| Formula | Functional | Remark | Result |
|---|---|---|---|
| tetragonal PbTiO3(100)/tetragonal Bi2OS2(001) | r2SCAN+rVV10 | - | work per unit area to separate the interface into two free surfaces 1.21 J m-2; shortest interatomic distance across the interface 2.61 Å; interfacial dipole -0.19 eV |
| cubic RuAl(110)/orthorhombic SrN6(011) | r2SCAN+rVV10 | this method failed a lab check: work of separation | work per unit area to separate the interface into two free surfaces 1.49 J m-2 |
| VB2/c-BN(001) | r²SCAN | - | interfacial energy 4.31 J m-2 |
| BaTiO3/BiScO3 heterostructure, pseudomorphic on BiScO3(001) | a dielectric-dependent hybrid + SOC | - | valence band offset (BaTiO3 relative to BiScO3) -0.586 eV; computed band gap of BaTiO3 3.139 eV; computed band gap of BiScO3 3.488 eV |
| tetragonal InGaSb2(001) [zincblende (100)] covered by cubic InSb(100), fit 4 | r2SCAN+rVV10 with HSE06 band edges | not checked against measurements | valence band offset (InSb relative to InGaSb2) -0.10 eV; conduction band offset (InSb relative to InGaSb2) -0.13 eV |
| hexagonal BN(0001)/tetragonal Ba2OTe(001) | r2SCAN+rVV10 | - | work per unit area to separate the interface into two free surfaces 0.31 J m-2; shortest interatomic distance across the interface 3.51 Å; interfacial dipole -0.40 eV |
| Pd(001) on Al-ended Ti2AlN(0001) (211 MAX structure) | r2SCAN+rVV10 | this method failed its lab check | reversible work per unit area to separate the interface into two free surfaces 5.16 J m-2; work of adhesion (limited to the metal's work of cohesion) 4.20 J m-2; wetting angle 0 ° |
| monoclinic PrCuS2(001) covered by triclinic Te3SeO8(001) | r2SCAN+rVV10 with HSE06 band edges | 4f levels left out | valence band offset (Te3SeO8 relative to PrCuS2) -1.97 eV; conduction band offset (Te3SeO8 relative to PrCuS2) -0.11 eV |
| P-4m2 HgCdTe2(100) [zincblende (110)] on F-43m AgI(110), fit 2 | r2SCAN+rVV10 with HSE06 band edges | not checked against measurements | valence band offset (HgCdTe2 relative to AgI) 0.61 eV; conduction band offset (HgCdTe2 relative to AgI) -1.23 eV |
| monolayer PdS2 on Ag(100) | r2SCAN+rVV10 with HSE06 band edges | this method failed a lab check: a barrier's change between two contacts, against spectra | Ec − EF at the interface 0.46 eV; EF − Ev at the interface 1.777 eV |
| Sn0.125Si0.875/Ge0.65625Si0.34375 heterostructure, pseudomorphic on Ge0.65625Si0.34375(001) | HSE06 + SOC | - | conduction band offset (Ge0.65625Si0.34375 relative to Sn0.125Si0.875) 0.312 eV; valence band offset (Sn0.125Si0.875 relative to Ge0.65625Si0.34375) -0.191 eV; computed band gap of Sn0.125Si0.875 0.816 eV; computed band gap of Ge0.65625Si0.34375 0.937 eV |
| W(110) in contact with C54-type TiSi2(001) | r2SCAN+rVV10 | - | film–substrate separation 2.10 Å |
| α-FeSi2/Si(001), with segregated P | r2SCAN with HSE06 band edges | this method failed its lab check | Ec − EF at the interface 0.52 eV; EF − Ev at the interface 0.60 eV |
| In(101) on TeO2(100) (paratellurite structure) | r2SCAN+rVV10 with HSE06 band edges | - | Ec − EF at the interface 1.63 eV |
| orthorhombic BaPd(010)/monoclinic Y2GeO5(20-1) | r2SCAN+rVV10 | - | shortest interatomic distance across the interface 2.60 Å; interfacial dipole -0.42 eV |
| SiO2(100) [P41212]/cubic Fe(110) | r2SCAN+rVV10 | this method missed its lab check | zero-frequency relative permittivity of the film's bulk crystal in the out-of-plane direction 4.10; bulk ε∞,zz of the film material (z along the film normal) 2.25 |